Within HSE06+D3, (OF2)(CF4) [P21] is found to have a calculated least direct gap of 6.60 eV, a density of 1.80 g/cm³ and an energy above competing phases of 30 meV/atom.
Within Boltzmann equation in PET-MAD, on a structure that the potential relaxed and DFT didn't, YZrNi2SnSb [P-4m2, tetragonal] (temperature: 300) is found to have a mean lattice thermal conductivity at 300 K by the Boltzmann equation in a learned potential of 7.10 W/(m K), a lattice thermal conductivity in its best direction at 300 K by the Boltzmann equation in a learned potential of 7.33 W/(m K), a lattice thermal conductivity in its worst direction at 300 K by the Boltzmann equation in a learned potential of 6.64 W/(m K), a ratio of the best direction's lattice thermal conductivity to the worst's at 300 K by the Boltzmann equation in a learned potential of 1.10, a mean lattice thermal conductivity with one isotope of each element at 300 K by the Boltzmann equation in a learned potential of 7.29 W/(m K) and a mean width of the phonons, as a share of their frequency, at 300 K by the Boltzmann equation in a learned potential of 0.85 %.
Within TASK, ScSiSe3 [P-31m, trigonal] is found to have a calculated band gap of 1.78 eV.
Within r2SCAN meta-GGA, BeGaAsTe [R3m, rhombohedral] is found to have a formation energy of -0.45 eV/atom.